| formula | system | theory | remark | result |
|---|---|---|---|---|
| Mo (110), bare | reaction Hf(NMe2)4 → Hf(NMe2)3* + NMe2* (Hf(NMe2)4 = tetrakis(dimethylamido)hafnium) at a full inhibitor layer of acetic acid (bound by AcOH → C2H3O* + O* + ½ H2; 3.9 per nm²), slab cell with a surface area of 1.54 nm² | r2SCAN+rVV10 | not checked against measurements | E(adsorbed products) − E(separated reactants) -1.60 eV |
| splitting of CH3NH2* into co-products CH3* and NH2* on the (0001) face of ruthenium | - | optB88-vdW//rev-vdW-DF2 | not checked against measurements | surface reaction energy ΔE, each adsorbate in its own cell -0.31 eV |